First-principles data

Within DD-PBE0 on HSE06 geometries, the vacancy–scandium complex (V_C–Sc_Si) in 4H-CSi (P6_3mc) (4H polytype, charge -2, spin 1/2, on the hexagonal site of C and the quasi-cubic site of Si, about Cs symmetry, nucleus: Si with 4 C at 1.87 to 1.89 Å, 5.83 Å from the atom with the most spin, mean of 2 alike) (remark: rough, as it's sensitive to the k-mesh; the isotropic part lacks core polarization) is found to have a Fermi-contact hyperfine coupling a for silicon-29 of -10.2 MHz and an anisotropic HF interaction constant b for ²⁹Si (defined by A∥ = a + 2b) of -0.38 MHz.